Calculated properties

* WSTe, isolated sheet, two layers, turned 180°, S over a hollow: r2SCAN+D3(BJ) lattice constant a 3.348 angstrom, mean distance to the closest neighbouring atom 2.523 angstrom, thickness d from the bottommost to the topmost atom 10.13 angstrom, interlayer separation d (center to center) 6.764 angstrom
* Li$_{2}$Mg$_{2}$BiAs [#25], 3 + 3 superlattice: PET-OMat-S (machine-learned potential) bulk modulus B 42 GPa